Calculated properties

Task: estimate the r2SCAN+D3(BJ) result for Sc2Y4ZnMgN2 (I4/mmm, tetragonal) (remark: doubtful: the cell and its end members may not have kept one structure).
Answer: MgY2ScN–ZnY2ScN mixing energy (P4/mmm endmembers as reference) 9.619 meV atom⁻¹